DFT results

crystal, space group, system, theory, remark, result
Nb14PtSn, Cmmm, -, hybrid DFT (HSE06), -, density of states within about 0.4 eV of the Fermi energy 0.815 states/eV per atom
(110) SrRhAuGa2 surface, P4/nmm, 8.7 Å thick film, r2SCAN+D3(BJ)-ATM, doubtful, density of states within about 0.2 eV of the Fermi energy 0.386 states/eV per atom